First-principles data

one adsorbed Pd atom on an Rh(100) substrate was studied in r²SCAN+rVV10 (remark: the program warned about an electronic state), where its distance to the nearest Rh atom (at its lowest site) equals 2.61 Å, its height above the clean surface's outermost atom (at its lowest site) equals 1.78 Å, its Bader charge (at its lowest site) equals -0.07 e and its magnitude of its Hirshfeld spin moment (at its lowest site) equals 0.00 μB.